Q: What does r²SCAN give for a VNb$_{2}$Si$_{6}$(001) slab in C222, #21 (6.5 Å thick layer) (remark: doubtful: it includes the strain energy of another functional's geometry)?
A: The E$_{surf}$ is 2.27 J/m².

Q: What does MACE-MPA-0 (machine-learned potential) give for a VTa$_{2}$C$_{3}$(001) slab in Immm, #71 (9.2 Å thick layer)?
A: The E$_{surf}$ is 2.73 J/m².

Task: estimate the GGA-PBEsol result for the (10$\bar{1}$0) face of hafnium(III) nitride (HfN) in P6$_{3}$/mmc, #194 (10.8 Å thick layer).
Answer: E$_{surf}$ 2.42 J/m²

Q: What does GGA-PBE give for an Al$_{2}$CuRu(110) slab in P4/mmm, #123 (6.4 Å thick layer) (remark: doubtful: it includes the strain energy of another functional's geometry)?
A: The E$_{surf}$ is 1.58 J/m².